trigonal Ca₂YbO₃ in No. 164 by r2SCAN → density 6.06 g/cm3, energy relative to competing phases 8 meV per atom, cohesive energy 5.65 eV per atom
hexagonal Hf₆RePb₂ in No. 189 by r²SCAN+rVV10 → density 14.23 g/cm3, energy relative to competing phases 3 meV per atom, cohesive energy 6.22 eV per atom, electronic DOS g(EF) 0.64 per eV per atom
cubic TiO (titanium monoxide) in No. 225 by r2SCAN → density 5.36 g/cm3, energy relative to competing phases 293 meV per atom, cohesive energy 6.27 eV per atom, electronic DOS g(EF) 0.53 per eV per atom [observed: density = 4.93 g/cm³ (NaCl structure, about 16% of lattice sites vacant), cohesive energy = 6.42 eV per atom (cubic, atomization enthalpy at 298 K, thermochemical cycle)]
Ca3Se2S in Cc by r²SCAN+rVV10 → density 2.57 g/cm3, energy relative to competing phases 352 meV per atom, cohesive energy 4.55 eV per atom
rhombohedral KZn₄P₃ in No. 166 by r²SCAN+rVV10 → density 4.16 g/cm3, energy relative to competing phases -3 meV per atom, cohesive energy 2.68 eV per atom
Cd4Te2SeS in I-42m by r²SCAN+rVV10 → density 5.56 g/cm3, energy relative to competing phases 26 meV per atom, cohesive energy 2.62 eV per atom
Pt2NiGe in P4/mmm by r2SCAN → density 15.61 g/cm3, energy relative to competing phases 61 meV per atom, cohesive energy 5.24 eV per atom, electronic DOS g(EF) 0.25 per eV per atom
MgSnAsP in I212121 by r2SCAN → density 3.93 g/cm3, energy relative to competing phases 3 meV per atom, cohesive energy 3.22 eV per atom
MgHg4Te5 in I-4 by r²SCAN+rVV10 → density 7.06 g/cm3, energy relative to competing phases 11 meV per atom, cohesive energy 2.05 eV per atom
triclinic RbH₃P₂O₆ in No. 2 by r²SCAN+rVV10 → density 2.67 g/cm3, energy relative to competing phases 45 meV per atom, cohesive energy 4.50 eV per atom
monoclinic SrGa₂As₂ in No. 14 by r²SCAN+rVV10 → density 5.24 g/cm3, energy relative to competing phases 33 meV per atom, cohesive energy 3.58 eV per atom [observed: SrGa2As2 (monoclinic, P2/m): density = 5.175 g/cm³ (200 K, X-ray density)]
orthorhombic MgCd₂Se₃ in No. 44 by r²SCAN+rVV10 → density 4.88 g/cm3, energy relative to competing phases 9 meV per atom, cohesive energy 3.06 eV per atom
monoclinic V₃CrC in No. 12 by r2SCAN → density 6.21 g/cm3, energy relative to competing phases 82 meV per atom, cohesive energy 5.28 eV per atom, electronic DOS g(EF) 0.35 per eV per atom
Ni4As3Se5 in R3 by r²SCAN+rVV10 → density 7.07 g/cm3, energy relative to competing phases 18 meV per atom, cohesive energy 3.85 eV per atom, electronic DOS g(EF) 0.42 per eV per atom
orthorhombic ErFeIr in No. 74 by r2SCAN → density 13.62 g/cm3, energy relative to competing phases 9 meV per atom, electronic DOS g(EF) 0.52 per eV per atom
orthorhombic SrTh₃Bi₄ in No. 65 by r²SCAN+rVV10 → density 9.69 g/cm3, energy relative to competing phases 6 meV per atom, cohesive energy 4.78 eV per atom, electronic DOS g(EF) 0.47 per eV per atom